ZnMn4Fe2O7 (C2/m) (element: Fe) was studied in PET-OMat, harmonic, on a structure that the potential relaxed and DFT didn't, where its lowest optical phonon at Γ (negative if imaginary) by a learned potential equals 109 cm⁻¹, its highest phonon at Γ without the LO shift by a learned potential equals 479 cm⁻¹, its lowest phonon among the waves that double the cell (negative if imaginary) by a learned potential equals 77 cm⁻¹, its most imaginary phonon (negative, or 0 if there is none) by a learned potential equals 0 cm⁻¹, its top of the phonon spectrum by a learned potential equals 536 cm⁻¹ and its mean phonon frequency by a learned potential equals 259 cm⁻¹. Ba2ReO4 (I4/mmm) was studied in DFT (r2SCAN), where its largest atomic moment equals 1.23 μB, its magnetisation equals 0.00 T and its lead of parallel spins over the best other order equals -370 meV per magnetic atom. KMnO2 (P21/m) was studied in r2SCAN+U+rVV10, where its calculated band gap equals 2.4 eV. Within DFT (r2SCAN), LiLuGeO$_{4}$ (Imma) is found to have a volume of 11 Å³ per atom.